Computed values

| Crystal | Space group | Functional | Result |
|---|---|---|---|
| La4N2S2Se | #12 | PET-OMat-S (machine-learned potential) | Voigt–Reuss–Hill shear modulus 29.80 GPa; modulus of elasticity (Hill average) 76.55 GPa; Poisson's ratio (Voigt–Reuss–Hill average) 0.284; longitudinal acoustic velocity (polycrystalline average) 4.378 km s⁻¹; transverse wave speed cT in a polycrystalline solid 2.403 km s⁻¹; Debye temperature derived from elastic moduli 269.3 K |
| SrZrN2 | #166 | DFT (LDA) | ΔEf -1.73 eV/atom |